conversion of HCl and Ge(OH)(OGeOH) to GeCl(OH) and Ge(OH)$_{2}$ in an aqueous medium, undissociated molecules at 1 mol/L in pure water, no explicit solvent
functional: ωB97M-V/C-PCM//B3LYP-D4
remark: checked against only a few measurements
ΔG$_{rxn}$ at 25 °C: -33.1 kJ/mol

reaction of TiF$_{3}$(OSi(OH)$_{3}$) with HF in water to yield Si(OH)$_{4}$ and TiF$_{4}$, undissociated molecules at 1 mol/L in pure water, no explicit solvent
functional: PBE0-D3(BJ)/SMD//B3LYP-D4
remark: checked against only a few measurements; the continuum hydrates HF too weakly
ΔG$_{rxn}$ at 25 °C: -24.3 kJ/mol

conversion of SiF$_{3}$(SiH$_{2}$SiH$_{3}$) and H$_{2}$O$_{2}$ to SiF$_{3}$(OSiH$_{2}$SiH$_{3}$) and H$_{2}$O in an aqueous medium, undissociated molecules at 1 mol/L in pure water, no explicit solvent
functional: DLPNO-CCSD(T)/CBS//B3LYP-D4 plus ωB97M-V/SMD solvation
remark: checked against only a few measurements
ΔG$_{rxn}$ at 25 °C: -538.4 kJ/mol

conversion of HF and Al(OH)$_{2}$(NH$_{2}$)(H$_{2}$O) to NH$_{3}$ and AlF(OH)$_{2}$(H$_{2}$O) in an aqueous medium, undissociated molecules at 1 mol/L in pure water, no explicit solvent
functional: ωB97M-V/SMD//B3LYP-D4
remark: checked against only a few measurements; the continuum hydrates HF too weakly
ΔG$_{rxn}$ at 25 °C: -31.3 kJ/mol
change in electronic energy on reaction: -27.0 kJ/mol

reaction of Ti(OH)$_{3}$(OTiF$_{2}$(OH)) with H$_{2}$O in water to yield TiF$_{2}$(OH)$_{2}$ and Ti(OH)$_{4}$, undissociated molecules at 1 mol/L in pure water, no explicit solvent
functional: LC-ωPBE-D3(BJ)/SMD//B3LYP-D4
remark: checked against only a few measurements
ΔG$_{rxn}$ at 25 °C: 11.8 kJ/mol

conversion of CH$_{3}$C(O)OOH and SiF$_{3}$(SiH$_{2}$PH$_{2}$) to CH$_{3}$COOH and SiF$_{3}$(OSiH$_{2}$PH$_{2}$) in an aqueous medium, undissociated molecules at 1 mol/L in pure water, no explicit solvent
functional: PBE0-D3(BJ)/SMD//B3LYP-D4
remark: checked against only a few measurements
ΔG$_{rxn}$ at 25 °C: -513.5 kJ/mol

the aqueous reaction Br2 + Zn(OH)(TeH)(H2O)2 → TeHBr + ZnBr(OH)(H2O)2, undissociated molecules at 1 mol/L in pure water, no explicit solvent
functional: ωB97M-V/SMD//B3LYP-D4
remark: checked against only a few measurements
ΔG$_{rxn}$ at 25 °C: -168.8 kJ/mol
change in electronic energy on reaction: -168.6 kJ/mol

conversion of HF and Si(OH)$_{2}$(OSiH$_{3}$)(CH$_{2}$CH$_{2}$CH$_{2}$NH$_{2}$) to SiF(OH)$_{2}$(CH$_{2}$CH$_{2}$CH$_{2}$NH$_{2}$) and SiH$_{3}$(OH) in an aqueous medium, undissociated molecules at 1 mol/L in pure water, no explicit solvent
functional: DLPNO-CCSD(T)/CBS//B3LYP-D4 plus ωB97M-V/SMD solvation
remark: checked against only a few measurements; the continuum hydrates HF too weakly
ΔG$_{rxn}$ at 25 °C: -32.1 kJ/mol

reaction of In(NH$_{2}$)$_{2}$(NH$_{3}$)(NHIn(NH$_{2}$)$_{2}$(NH$_{3}$)) with H$_{2}$O in water to yield In(OH)(NH$_{2}$)$_{2}$(NH$_{3}$) and In(NH$_{2}$)$_{3}$(NH$_{3}$), undissociated molecules at 1 mol/L in pure water, no explicit solvent
functional: r2SCAN-D4/SMD//B3LYP-D4
remark: checked against only a few measurements
ΔG$_{rxn}$ at 25 °C: -24.8 kJ/mol

reaction of Hf(OH)$_{3}$(OHf(OH)$_{3}$) with NH$_{3}$ in water to yield Hf(OH)$_{3}$(NH$_{2}$) and Hf(OH)$_{4}$, undissociated molecules at 1 mol/L in pure water, no explicit solvent
functional: ωB97M-V/C-PCM//B3LYP-D4
remark: checked against only a few measurements
ΔG$_{rxn}$ at 25 °C: 71.3 kJ/mol

conversion of Si(NH$_{2}$)(OSiH$_{3}$)$_{2}$(NHSiH$_{3}$) and H$_{2}$O$_{2}$ to SiH$_{3}$(NH$_{2}$) and Si(NH$_{2}$)(OOH)(OSiH$_{3}$)$_{2}$ in an aqueous medium, undissociated molecules at 1 mol/L in pure water, no explicit solvent
functional: ωB97M-V/C-PCM//B3LYP-D4
remark: checked against only a few measurements
ΔG$_{rxn}$ at 25 °C: -19.2 kJ/mol

reaction of Si(OH)$_{3}$(OSc(OH)$_{2}$(H$_{2}$O)) with HF in water to yield Si(OH)$_{4}$ and ScF(OH)$_{2}$(H$_{2}$O), undissociated molecules at 1 mol/L in pure water, no explicit solvent
functional: PBE0-D3(BJ)/SMD//B3LYP-D4
remark: checked against only a few measurements; the continuum hydrates HF too weakly
ΔG$_{rxn}$ at 25 °C: -45.4 kJ/mol